DFT results

When monoclinic BiVS4 (space group P2/m) (+0.75% [010] uniaxial strain) is calculated with PBE+D3(BJ), the longest center-to-vertex distance in the Bi coordination polyhedron is 2.723 Å and the strain averaged over the two transverse directions is -0.144 %.